Formula & Theory & Remark & Interface spacing [angstrom] \\
\hline
Ni (001) on top of Sr-ended SrZrO$_{3}$ (101) & r²SCAN+rVV10 & - & 2.38 \\
Pt (111) on top of HfGeO$_{4}$ (112) & r²SCAN+rVV10 & - & 1.89 \\
In (101) on top of α-silicon nitride-structured Si$_{3}$N$_{4}$ (10$\bar{1}$0) & r²SCAN+rVV10 & - & 2.47 \\
Cd (0001) on top of SrMoO$_{4}$ (112) & r²SCAN+rVV10 & - & 2.13 \\
Be (0001) on top of Sc$_{2}$O$_{3}$ (110) & r²SCAN+rVV10 & - & 1.09 \\
CoAl (110) on top of LaAlO$_{3}$ (10$\bar{1}$0) & r²SCAN+rVV10 & - & 1.81 \\
Al (111) on top of YAlO$_{3}$ (010) & r²SCAN+rVV10 & - & 1.85 \\
In (101) on top of zinc blende-structured SiC (110) & r²SCAN+rVV10 & - & 2.26 \\
CuAu (101) on top of LaScO$_{3}$ (100) & r²SCAN+rVV10 & - & 2.05 \\
Rh (111) on top of La$_{2}$SiO$_{5}$ (100) & r²SCAN+rVV10 & - & 2.29 \\
AgMg (110) on top of diamond-structured C (110) & r²SCAN+rVV10 & - & 1.95 \\
Ag (001) on top of polar orthorhombic hafnia-structured ZrO$_{2}$ (100) & r²SCAN+rVV10 & - & 2.11 \\
Co(0001) on B2O3(01−11) (trigonal boria structure) & r²SCAN+rVV10 & - & 2.01 \\
Al (111) on top of N-ended Ta$_{2}$N ($\bar{1}$2$\bar{1}$1) & r²SCAN+rVV10 & - & 1.22 \\
Sn (100) on top of ZnO (11$\bar{2}$0) & r²SCAN+rVV10 & - & 2.31 \\
Ce (111) on top of Pb-ended PbTiO$_{3}$ (100) & r²SCAN+rVV10 & - & 2.58 \\
Ir(111) on YAlO3(100) (orthorhombic perovskite structure) & r²SCAN+rVV10 & - & 2.11 \\
Cr (110) on top of MoO$_{3}$ (100) & r²SCAN+rVV10 & - & 1.21 \\
Sb (0001) on top of baddeleyite-structured HfO$_{2}$ ($\bar{1}$11) & r²SCAN+rVV10 & - & 2.04 \\
NiAl (110) on top of Hf-ended SrHfO$_{3}$ (101) & r²SCAN+rVV10 & - & 2.09 \\
Pt (001) on top of Si$_{2}$N$_{2}$O (110) & r²SCAN+rVV10 & - & 1.74 \\
Y (0001) on top of LiNbO$_{3}$ (11$\bar{2}$0) & r²SCAN+rVV10 & the interface didn't stay intact & 0.83 \\
Pd(001) on MgSiN2(100) (β-NaFeO2 structure) & r²SCAN+rVV10 & - & 1.88 \\
Au (001) on top of Nb$_{2}$O$_{5}$ (111) & r²SCAN+rVV10 & - & 2.06 \\
Nb (110) on top of Si-ended RuSi (111) & r²SCAN+rVV10 & - & 1.82 \\
Na(110) on HfO2(210) (polar orthorhombic hafnia structure) & r²SCAN+rVV10 & - & 1.73 \\
RuAl (110) on top of baddeleyite-structured ZrO$_{2}$ ($\bar{1}$11) & r²SCAN+rVV10 & - & 1.35 \\
Pd (111) on top of Li$_{2}$O (110) & r²SCAN+rVV10 & - & 2.28 \\
Pt (001) on top of BaF$_{2}$ (111) & r²SCAN+rVV10 & - & 2.31 \\
Sb(0001) on HfGeO4(112) (scheelite structure) & r²SCAN+rVV10 & - & 1.71 \\
In (101) on top of Al$_{2}$SiO$_{5}$ (001) & r²SCAN+rVV10 & - & 1.94 \\
Tl (0001) on top of polar orthorhombic hafnia-structured ZrO$_{2}$ (110) & r²SCAN+rVV10 & - & 2.56 \\